Calculated properties

Q: What does r2SCAN meta-GGA give for LaYRh2In4 (C2/m, #12) (remark: doubtful)?
A: The shortest distance from Rh to its first shell of neighbours is 2.702 Å and the longest distance from Rh to its first shell of neighbours is 3.244 Å.

Q: What does r2SCAN meta-GGA give for Rh6Pt (C2/m, #12)?
A: The shortest distance from Rh to its first shell of neighbours is 2.663 Å and the longest distance from Rh to its first shell of neighbours is 2.734 Å.